Relaxed structures from a DFT study of interstitial Na at the perfect screw dislocation in ZnTe (F-43m)

They can include metastable forms and reference structures, such as a clean host or a free molecule. Learned potentials proposed many of the starting structures, and made any amorphous part.

The defect in the dipole's cell (NaTe288Zn288, charge +1), relaxed in r2SCAN:
577
Lattice="22.9788 -21.1906 2.1604 22.2197 21.1906 -2.162 0 0 17.2967" pbc="T T T"
Zn 32.443 11.065 -1.007
Te 14.892 10.075 -0.878
Zn 14.907 7.426 -0.757
Te 29.924 10.236 -0.788
Zn 17.397 10.942 -0.703
Te 17.399 13.584 -0.704
Zn 27.392 14.604 -0.662
Te 19.929 6.567 -0.568
Te 27.425 6.686 -0.585
Te 22.411 10.135 -0.606
Zn 24.898 11.052 -0.627
Te 24.9 13.699 -0.582
Zn 19.881 14.505 -0.586
Zn 22.41 7.488 -0.532
Zn 19.95 3.921 -0.378
Te 19.861 17.155 -0.449
Zn 22.339 18.072 -0.393
Te 22.234 20.717 -0.109
Te 22.612 -0.475 0.049
Zn 25.057 0.47 0.023
Te 30.01 -0.418 0.097
Zn 17.654 0.371 0.057
Te 15.21 -0.558 0.155
Zn 22.713 -3.117 0.338
Te 6.104 3.156 0.342
Te 27.756 -3.944 0.444
Zn 30.261 -3.086 0.533
Zn 15.236 -3.171 0.564
Zn 38.776 3.985 0.587
Zn 8.555 4.1 0.641
Te 8.593 6.723 0.765
Te 32.826 -7.494 0.858
Zn 12.747 -6.661 0.974
Te 12.745 -4.032 0.977
Te 36.167 3.049 0.951
Zn 33.716 7.515 1.022
Te 11.116 10.142 1.022
Zn 35.349 -6.696 1.148
Te 35.37 -4.055 1.114
Zn 35.619 0.355 1.121
Zn 11.127 7.491 1.128
Te 33.71 10.159 1.114
Te 10.224 -7.48 1.26
Te 31.182 6.742 1.35
Zn 13.635 10.968 1.251
Te 13.685 2.943 1.412
Zn 31.111 4.131 1.418
Te 16.161 6.526 1.444
Zn 28.66 11.104 1.399
Zn 16.145 14.459 1.449
Zn 37.88 -3.207 1.458
Zn 7.665 -3.077 1.548
Te 18.657 10.074 1.476
Te 26.169 10.194 1.525
Te 28.67 13.748 1.47
Zn 16.171 3.864 1.635
Te 23.682 6.626 1.641
Zn 18.656 7.425 1.57
Zn 26.16 7.551 1.58
Zn 21.144 10.992 1.55
Te 21.145 13.642 1.575
Zn 23.632 14.555 1.594
Te 5.154 -3.936 1.663
Te 23.609 17.205 1.744
Te 21.234 3.048 1.82
Te 28.683 3.163 1.753
Zn 23.698 3.984 1.822
Te 7.423 -0.41 1.968
Zn 40.234 0.295 2.143
Zn 2.473 0.469 2.068
Te 37.81 -0.711 2.177
Te 18.911 -0.517 2.245
Te 26.315 -0.433 2.22
Zn 13.818 0.314 2.213
Zn 21.363 0.416 2.184
Zn 28.734 0.549 2.193
Zn 9.686 0.695 2.446
Te 21.605 -18.147 2.481
Zn 24.084 -17.209 2.457
Te 23.988 -3.988 2.525
Zn 18.973 -3.157 2.538
Zn 4.838 4.04 2.518
Te 24.057 -14.566 2.639
Zn 26.47 -3.078 2.564
Te 40.039 2.958 2.631
Zn 19.048 -13.744 2.721
Zn 26.545 -13.646 2.698
Zn 21.527 -10.191 2.727
Te 21.524 -7.544 2.697
Zn 24.012 -6.636 2.681
Te 16.498 -4.066 2.717
Te 19.032 -11.099 2.807
Te 26.55 -11.001 2.754
Te 29.055 -7.449 2.809
Zn 16.508 -6.702 2.83
Te 31.582 -3.914 2.784
Te 9.865 3.256 2.832
Te 16.518 -14.599 2.869
Zn 29.046 -10.099 2.885
Zn 14.006 -10.199 3.04
Zn 31.57 -6.586 2.974
Te 14.007 -7.561 3.101
Zn 34.123 -3.177 3.232
Zn 11.505 -3.083 3.17
Zn 34.954 4.05 3.166
Te 34.959 6.67 3.18
Te 36.615 -7.578 3.344
Te 34.275 -0.485 3.28
Te 12.391 6.578 3.346
Zn 32.442 11.07 3.318
Te 11.645 -0.493 3.446
Te 14.893 10.077 3.446
Zn 8.962 -6.568 3.466
Zn 12.439 3.925 3.461
Zn 29.909 7.599 3.544
Te 29.926 10.232 3.536
Te 8.976 -3.913 3.636
Te 32.396 3.317 3.585
Zn 14.907 7.427 3.567
Zn 17.397 10.944 3.62
Te 17.401 13.588 3.619
Te 39.111 -4.099 3.687
Te 27.43 6.684 3.741
Te 22.415 10.133 3.715
Zn 24.901 11.05 3.695
Te 24.904 13.698 3.739
Zn 19.887 14.497 3.743
Zn 27.396 14.604 3.659
Zn 32.141 0.781 3.822
Te 19.932 6.564 3.754
Zn 22.413 7.487 3.791
Zn 41.579 -3.195 3.897
Zn 3.873 -3.072 3.864
Te 17.478 2.995 3.861
Zn 19.953 3.919 3.945
Zn 27.422 4.05 3.91
Te 19.873 17.144 3.884
Zn 22.347 18.073 3.932
Te 24.969 3.103 4.008
Te 41.538 -0.542 4.231
Te 3.73 -0.426 4.191
Zn 6.167 0.542 4.183
Te 22.254 20.717 4.225
Zn 43.987 0.417 4.255
Te 22.623 -0.472 4.376
Te 29.981 -0.421 4.42
Zn 17.654 0.372 4.382
Zn 25.072 0.47 4.354
Te 15.211 -0.557 4.479
Te 25.35 -18.088 4.591
Zn 20.312 -17.276 4.677
Te 20.241 -4.031 4.712
Zn 22.717 -3.114 4.663
Te 6.104 3.155 4.666
Zn 22.788 -13.706 4.813
Te 27.758 -3.941 4.77
Te 20.293 -14.629 4.86
Te 27.811 -14.512 4.861
Te 22.788 -11.058 4.884
Zn 25.281 -10.145 4.908
Te 25.282 -7.495 4.858
Zn 20.262 -6.674 4.857
Zn 27.776 -6.597 4.943
Zn 15.237 -3.17 4.888
Zn 30.269 -3.096 4.878
Zn 38.74 3.857 4.877
Zn 17.778 -10.215 4.989
Te 17.772 -7.575 4.981
Zn 8.555 4.101 4.964
Zn 15.268 -13.715 5.097
Zn 30.299 -13.608 5.062
Te 30.311 -10.969 5.072
Te 8.593 6.723 5.088
Te 15.269 -11.078 5.177
Te 32.831 -7.488 5.185
Te 36.17 3.073 5.248
Zn 32.831 -10.145 5.301
Zn 12.747 -6.658 5.298
Te 12.746 -4.03 5.301
Zn 35.694 0.458 5.28
Te 11.117 10.144 5.346
Te 35.37 -4.037 5.441
Zn 33.699 7.563 5.394
Zn 35.357 -6.688 5.47
Zn 11.127 7.492 5.451
Te 33.704 10.196 5.455
Te 10.224 -7.475 5.583
Zn 13.635 10.973 5.574
Te 13.685 2.943 5.735
Te 31.178 6.755 5.694
Zn 28.661 11.104 5.724
Zn 37.868 -3.167 5.833
Zn 31.109 4.143 5.808
Te 16.161 6.525 5.768
Te 18.662 10.066 5.793
Te 26.17 10.194 5.85
Te 28.67 13.748 5.795
Zn 16.14 14.472 5.761
Zn 7.67 -3.078 5.87
Zn 18.657 7.419 5.891
Zn 26.162 7.551 5.906
Zn 21.148 10.985 5.874
Te 21.154 13.633 5.898
Zn 23.638 14.553 5.917
Te 5.158 -3.936 5.983
Zn 16.171 3.864 5.958
Te 23.684 6.627 5.966
Te 21.236 3.05 6.144
Te 28.687 3.163 6.092
Zn 23.701 3.985 6.147
Te 23.62 17.202 6.065
Te 7.428 -0.41 6.285
Te 37.848 -0.551 6.365
Zn 40.283 0.412 6.392
Zn 2.487 0.472 6.395
Zn 13.819 0.314 6.537
Zn 21.365 0.417 6.507
Te 18.913 -0.515 6.568
Te 26.331 -0.429 6.555
Zn 28.756 0.551 6.551
Te 21.607 -18.141 6.793
Zn 24.083 -17.206 6.776
Te 23.99 -3.986 6.849
Zn 9.69 0.696 6.764
Zn 4.838 4.041 6.842
Zn 18.976 -3.154 6.862
Zn 26.472 -3.074 6.893
Te 24.06 -14.562 6.961
Zn 19.024 -13.755 7.047
Zn 26.547 -13.644 7.021
Te 21.524 -7.546 7.02
Zn 24.012 -6.635 7.005
Te 16.5 -4.061 7.042
Te 40.075 3.015 6.952
Te 19.029 -11.105 7.131
Te 26.552 -10.998 7.078
Zn 21.524 -10.194 7.051
Te 29.058 -7.446 7.133
Te 31.589 -3.91 7.117
Te 16.52 -14.667 7.193
Zn 29.048 -10.097 7.209
Zn 16.512 -6.696 7.156
Te 9.865 3.256 7.155
Zn 31.572 -6.583 7.302
Zn 14.009 -10.183 7.375
Te 14.008 -7.548 7.428
Zn 11.505 -3.082 7.495
Te 34.315 -0.476 7.495
Zn 35.007 4.056 7.474
Te 34.974 6.676 7.509
Zn 34.127 -3.14 7.564
Te 36.612 -7.57 7.668
Te 12.391 6.578 7.669
Zn 32.438 11.082 7.661
Zn 8.962 -6.566 7.793
Te 11.645 -0.492 7.77
Zn 12.439 3.926 7.784
Te 14.892 10.078 7.769
Te 32.441 3.321 7.938
Zn 14.906 7.428 7.889
Zn 29.903 7.608 7.884
Te 29.923 10.24 7.868
Zn 17.4 10.933 7.933
Te 17.408 13.573 7.918
Te 39.11 -4.077 8.009
Te 8.975 -3.911 7.962
Te 22.414 10.133 8.042
Zn 24.901 11.051 8.02
Zn 27.395 14.604 7.985
Te 19.931 6.565 8.078
Te 27.427 6.686 8.069
Zn 22.413 7.487 8.116
Te 24.903 13.698 8.067
Zn 19.89 14.496 8.057
Zn 41.585 -3.164 8.21
Zn 3.882 -3.072 8.186
Te 17.478 2.996 8.184
Zn 27.421 4.052 8.245
Te 19.884 17.143 8.185
Zn 22.357 18.074 8.249
Zn 32.25 0.779 8.255
Te 24.968 3.105 8.334
Zn 19.952 3.921 8.269
Te 41.525 -0.518 8.515
Te 3.748 -0.426 8.512
Zn 6.182 0.543 8.505
Te 22.276 20.719 8.53
Zn 36.576 0.337 8.65
Zn 43.978 0.421 8.576
Te 22.622 -0.472 8.7
Zn 17.655 0.372 8.705
Zn 25.07 0.471 8.679
Te 15.211 -0.555 8.803
Te 30.039 -0.406 8.757
Te 25.35 -18.086 8.913
Zn 20.34 -17.252 8.996
Te 20.242 -4.03 9.036
Zn 22.718 -3.113 8.987
Te 6.106 3.156 8.989
Zn 22.798 -13.694 9.136
Te 27.764 -3.934 9.095
Te 20.308 -14.609 9.18
Te 27.811 -14.511 9.184
Te 22.794 -11.048 9.208
Zn 25.286 -10.138 9.231
Te 25.286 -7.489 9.182
Zn 20.264 -6.673 9.181
Zn 15.237 -3.169 9.213
Zn 30.275 -3.087 9.212
Zn 38.761 3.893 9.191
Zn 17.779 -10.214 9.312
Te 17.774 -7.574 9.305
Zn 27.78 -6.591 9.267
Zn 8.556 4.101 9.288
Zn 15.286 -13.725 9.401
Zn 30.299 -13.609 9.386
Te 30.31 -10.97 9.395
Te 36.282 2.959 9.45
Te 8.593 6.723 9.412
Te 15.275 -11.083 9.498
Te 32.83 -7.492 9.51
Zn 32.83 -10.146 9.625
Zn 12.748 -6.654 9.627
Te 12.746 -4.026 9.627
Zn 33.708 7.547 9.721
Te 11.114 10.14 9.67
Zn 35.352 -6.676 9.794
Te 35.35 -4.034 9.78
Zn 11.126 7.49 9.776
Te 33.708 10.184 9.783
Te 10.222 -7.466 9.916
Zn 13.631 10.971 9.898
Te 31.181 6.752 10.022
Te 13.684 2.943 10.059
Zn 31.125 4.136 10.139
Te 16.16 6.526 10.091
Te 18.657 10.072 10.118
Zn 28.657 11.108 10.053
Te 28.668 13.752 10.122
Zn 16.15 14.414 10.068
Zn 37.856 -3.196 10.165
Zn 7.668 -3.078 10.198
Zn 18.655 7.424 10.215
Zn 26.158 7.553 10.232
Te 26.167 10.196 10.176
Zn 21.144 10.991 10.198
Te 21.145 13.64 10.224
Zn 23.632 14.555 10.242
Te 5.156 -3.935 10.312
Zn 16.17 3.864 10.282
Te 23.68 6.627 10.291
Te 28.694 3.164 10.417
Te 23.611 17.205 10.394
Te 21.232 3.05 10.468
Zn 23.696 3.985 10.471
Te 7.423 -0.41 10.617
Te 37.856 -0.593 10.682
Zn 40.279 0.375 10.703
Zn 2.504 0.474 10.71
Zn 21.363 0.417 10.831
Te 18.912 -0.516 10.892
Te 26.333 -0.428 10.874
Zn 13.818 0.315 10.861
Zn 28.762 0.549 10.864
Te 21.613 -18.136 11.118
Zn 24.087 -17.205 11.102
Zn 9.685 0.696 11.096
Te 23.991 -3.984 11.173
Zn 18.975 -3.155 11.186
Zn 26.474 -3.073 11.217
Zn 4.841 4.042 11.166
Te 24.062 -14.561 11.285
Zn 26.548 -13.645 11.345
Te 21.527 -7.541 11.345
Zn 24.015 -6.632 11.33
Te 40.076 2.994 11.268
Zn 19.041 -13.742 11.37
Te 26.55 -10.999 11.402
Zn 21.529 -10.187 11.376
Te 16.5 -4.064 11.366
Te 31.579 -3.924 11.444
Te 16.543 -14.643 11.513
Te 19.036 -11.095 11.455
Zn 29.046 -10.1 11.533
Te 29.052 -7.452 11.458
Zn 16.511 -6.699 11.48
Te 9.864 3.256 11.48
Zn 31.563 -6.587 11.625
Zn 14.012 -10.192 11.695
Te 34.244 -0.507 11.732
Zn 35.043 3.931 11.731
Te 14.009 -7.555 11.751
Zn 11.505 -3.081 11.821
Te 34.991 6.585 11.8
Zn 34.106 -3.108 11.923
Te 36.606 -7.576 11.992
Te 12.39 6.577 11.994
Zn 32.44 11.073 11.985
Zn 8.96 -6.563 12.124
Te 11.645 -0.49 12.095
Zn 12.438 3.925 12.109
Te 14.891 10.075 12.092
Te 32.455 3.27 12.249
Zn 14.906 7.426 12.214
Zn 29.902 7.607 12.203
Te 29.922 10.239 12.192
Te 39.149 -4.15 12.286
Te 8.974 -3.909 12.29
Zn 17.398 10.934 12.265
Zn 24.896 11.053 12.345
Te 17.401 13.574 12.257
Zn 27.391 14.606 12.311
Te 19.928 6.567 12.403
Te 27.425 6.686 12.392
Zn 22.409 7.489 12.44
Te 22.41 10.136 12.366
Te 24.899 13.7 12.391
Zn 19.882 14.499 12.389
Zn 41.603 -3.195 12.519
Zn 3.874 -3.071 12.513
Te 17.476 2.995 12.508
Te 19.867 17.148 12.527
Zn 32.248 0.717 12.602
Zn 19.949 3.922 12.593
Zn 27.416 4.05 12.561
Zn 22.342 18.072 12.579
Te 24.963 3.104 12.656
Te 41.601 -0.546 12.777
Te 3.733 -0.426 12.847
Zn 6.169 0.542 12.837
Zn 36.443 0.294 12.906
Zn 44.033 0.423 12.888
Te 22.244 20.715 12.882
Te 22.62 -0.473 13.022
Zn 17.652 0.372 13.029
Zn 25.07 0.47 12.998
Te 15.21 -0.557 13.127
Te 30.006 -0.413 13.086
Te 25.355 -18.084 13.238
Zn 20.332 -17.259 13.319
Zn 22.716 -3.114 13.31
Te 6.103 3.156 13.315
Te 20.239 -4.032 13.361
Te 27.759 -3.939 13.421
Te 20.31 -14.614 13.505
Te 27.812 -14.511 13.509
Zn 22.798 -13.696 13.46
Te 22.793 -11.051 13.533
Te 25.284 -7.492 13.507
Zn 20.261 -6.676 13.505
Zn 15.236 -3.171 13.537
Zn 30.268 -3.083 13.53
Zn 38.743 3.874 13.484
Zn 17.774 -10.221 13.635
Zn 25.285 -10.14 13.556
Te 17.772 -7.579 13.63
Zn 27.778 -6.594 13.592
Zn 8.554 4.099 13.613
Zn 15.281 -13.74 13.712
Zn 30.299 -13.61 13.711
Te 30.308 -10.972 13.72
Te 8.592 6.721 13.737
Te 15.271 -11.097 13.82
Te 32.825 -7.497 13.832
Te 36.276 2.912 13.785
Zn 12.747 -6.658 13.949
Zn 32.827 -10.15 13.95
Te 12.745 -4.03 13.951
Zn 33.724 7.498 14.011
Te 11.114 10.138 13.995
Zn 35.343 -6.68 14.122
Te 35.356 -4.046 14.108
Zn 11.126 7.488 14.101
Te 33.713 10.147 14.094
Te 10.223 -7.473 14.241
Zn 13.632 10.965 14.223
Te 31.184 6.74 14.333
Zn 37.9 -3.299 14.417
Te 13.684 2.943 14.384
Zn 31.125 4.126 14.419
Te 16.16 6.525 14.416
Te 18.656 10.073 14.448
Zn 28.655 11.109 14.374
Te 28.667 13.752 14.445
Zn 16.144 14.43 14.411
Zn 7.665 -3.076 14.523
Zn 18.655 7.425 14.542
Te 26.165 10.196 14.499
Zn 21.143 10.99 14.524
Te 21.144 13.639 14.549
Te 5.154 -3.934 14.636
Zn 16.17 3.864 14.607
Te 23.678 6.627 14.614
Zn 26.155 7.553 14.553
Zn 23.63 14.555 14.567
Te 28.688 3.162 14.732
Te 23.608 17.204 14.719
Te 37.862 -0.736 14.802
Te 21.229 3.049 14.791
Zn 23.693 3.985 14.793
Te 7.423 -0.409 14.942
Zn 40.282 0.264 14.892
Zn 2.479 0.469 15.051
Te 18.909 -0.517 15.215
Te 26.318 -0.432 15.2
Zn 13.818 0.314 15.185
Zn 21.36 0.416 15.152
Zn 28.74 0.548 15.182
Te 21.617 -18.138 15.44
Zn 24.092 -17.201 15.426
Zn 9.686 0.695 15.419
Te 23.985 -3.988 15.498
Zn 18.973 -3.157 15.51
Zn 26.467 -3.077 15.538
Zn 4.837 4.04 15.492
Te 24.064 -14.559 15.61
Te 40.072 2.996 15.573
Zn 19.034 -13.75 15.688
Zn 26.551 -13.642 15.67
Te 26.554 -10.996 15.726
Zn 21.525 -10.192 15.699
Te 21.523 -7.545 15.669
Zn 24.011 -6.636 15.653
Te 16.498 -4.067 15.69
Te 16.536 -14.659 15.829
Te 19.032 -11.103 15.779
Te 29.062 -7.442 15.781
Zn 16.508 -6.703 15.803
Te 31.608 -3.897 15.759
Te 9.865 3.255 15.805
Zn 29.05 -10.093 15.857
Zn 31.576 -6.567 15.944
Zn 14.007 -10.198 16.012
Zn 34.991 3.892 16.047
Te 14.006 -7.561 16.074
Zn 11.505 -3.083 16.144
Te 34.983 6.557 16.12
Zn 34.14 -3.051 16.24
Te 34.436 -0.437 16.207
Te 36.608 -7.582 16.315
Te 12.391 6.577 16.319
Zn 8.96 -6.564 16.445
Te 11.645 -0.492 16.419
Zn 12.439 3.925 16.434
Te 32.419 3.235 16.544
Zn 29.903 7.604 16.512
Te 39.123 -4.131 16.634
Te 8.974 -3.91 16.613
Zn 3.872 -3.073 16.838
Zn 32.262 0.658 16.833
Te 17.477 2.995 16.833
Zn 41.571 -3.172 16.858
Zn 27.413 4.051 16.875
Te 24.961 3.104 16.977
Na 38.284 1.031 17.101
Te 41.47 -0.518 17.157
Te 3.735 -0.428 17.17
Zn 43.941 0.412 17.225
Zn 6.17 0.542 17.16
Te 25.349 -18.087 17.565
Zn 20.359 -17.266 17.65
Te 20.237 -4.034 17.685
Te 20.301 -14.622 17.827
Te 27.81 -14.512 17.835
Zn 22.794 -13.701 17.784
Te 25.282 -7.495 17.83
Zn 20.258 -6.679 17.829
Te 22.79 -11.055 17.857
Zn 25.283 -10.144 17.879
Zn 27.777 -6.599 17.913
Zn 15.262 -13.745 18.012
Zn 30.298 -13.61 18.035
Te 30.308 -10.971 18.044
Zn 17.77 -10.226 17.957
Te 17.769 -7.583 17.953
Te 15.265 -11.102 18.141
Zn 32.828 -10.149 18.273
